{"compound": "ScAl2N3", "space_group": "P3m1", "system": "+2% uniaxial strain along [0001]", "method": "PBEsol on HSE06 bands with spin–orbit coupling", "isotropic average of the electron mobility at T = 300 K [cm²/Vs]": 43.84, "electron mobility μe in the loading direction at T = 300 K [cm²/Vs]": 65.17, "average electron mobility perpendicular to the stress at 300 K [cm²/Vs]": 33.17, "directionally averaged hole mobility at 300 K [cm²/Vs]": 13.29, "hole mobility along the stress direction at 300 K [cm²/Vs]": 4.067, "mean hole mobility transverse to the applied stress at 300 K [cm²/Vs]": 17.90}
{"compound": "K4H3Br", "space_group": "Pm-3m, cubic", "method": "DFT (PBEsol)", "cell volume per atom [A^3/atom]": 27.8}